According to PET-OMat-S (machine-learned potential), Cd3 Hg1 Se1 Te3 (space group #156) has a ΔE_f of -0.4 eV per atom. According to HSE06 hybrid DFT, Ag5 Sn1 (space group #155) (+3.6% equibiaxial strain in (10-10)) (remark: doubtful: the k-mesh, or the interpolation on it, may be too coarse) has a near-Fermi-level density of states (DOS, window half-width ≈ 0.2 eV) of 0.204 states/eV per atom. According to HISS, Al4 Co1 (space group #166) has a cell volume per atom of 15 A^3/atom. According to r2SCAN meta-GGA, Ge1 Ta1 Ti2 (space group #225) (cell parameters taken from Ti2TaSn) has an e-ph coupling constant of 0.533 and an electron mean free path at 300 K of 2.727 nm. At the GGA-PBEsol level, At1 La3 O4 (space group #123) (remark: doubtful) shows a m_h* (harmonic average over directions) of 2.303 m_e. According to r2SCAN+SOC, La1 N2 Ti1 (space group #123) has a near-Fermi-level density of states (DOS, window half-width ≈ 0.2 eV) of 0.349 states/eV per atom and a Fermi velocity averaged over the Fermi surface of 3.383 10⁵ m/s. According to OFR2, Hg3ZnS2Te2 (space group Amm2) has a ΔE_f of -0.3 eV per atom. According to PBEsol+U, S1 Se2 Te1 Zn4 (space group #25) has a cell volume per atom of 22 A^3/atom. According to DFT-LDA, As1 Te2 (space group #12) (strained +3% in shear between [001] and [010]) has a minimum optical phonon frequency ω_min at the Γ point (imaginary modes negative) of 46.82 1/cm. At the HSE06 hybrid DFT level, ordered BeTe0.75Se0.25 (space group #38) (+3% equibiaxial strain in (010)) (remark: without LO-TO splitting) shows a maximum zone-center phonon frequency (no LO-TO splitting) of 510 1/cm. At the GGA-PBEsol level, yttrium sulfide (space group #70) (cell parameters taken from Sc2S3) (remark: doubtful) shows an average high-frequency dielectric constant of 8.558 and a directionally averaged long-wavelength refractive index of 2.925. When unstrained Y2S3 (P21/m) is measured, the refractive index is 2.61 (at 589 nm, only one index listed). According to r2SCAN meta-GGA, Al1 In1 P1 Sb1 (space group #25) (at a pressure of 2 GPa) has an a-axis lattice constant of 4.170 Å, a b lattice parameter of 4.244 Å, a lattice parameter c of 5.977 Å, a calculated density of 4.624 g/cm³, a mean distance to the closest neighbouring atom of 2.503 Å and a shortest Al–neighbor distance in the first coordination shell of 2.416 Å.